Ca4AgGeN2 [Amm2, No. 38] by HSE06 => calculated bandgap 0.00 eV